DFT results

formula & symmetry & case & method & result & lab value \\
\hline
zinc blende ZnTe & - & - & PET-MAD-S 1.6 (machine-learned potential) & bulk modulus 47 GPa & bulk modulus 51 GPa (cubic ZnS type, mean cation polyhedral modulus, equals crystal's by symmetry) \\
Na2S & P63/mmc & at 8 GPa & WC & mean electron effective mass 0.25 m_e & - \\